DFT-PBEsol run on MnP-type NiSi (Pnma), at 20 GPa finished: distance from silicon to the furthest atom in its first coordination sphere = 2.583 Å, relative change in volume ΔV/V_0 = -8.675 %
DFT-PBEsol run on ordered NiSi0.25Ge0.75 (Pm), (100) in-plane biaxial strain of -1.6% finished: distance from silicon to the furthest atom in its first coordination sphere = 2.406 Å, out-of-plane strain ε_⊥ for the (100) orientation = 2.070 %